formula & symmetry & system & theory & remark & result \\
\hline
Sc3C4 & P4/mnc, #128 & As interstitial defect & r2SCAN & with one C atom pushed out of its site & binding energy Eb of one inserted As atom -3.30 eV; partial atomic volume of a single added As atom 28.5 Å³ \\
Co13Ir2 & P-1, #2 & As interstitial defect & r2SCAN & with the framework broken & binding energy Eb of one inserted As atom -3.14 eV \\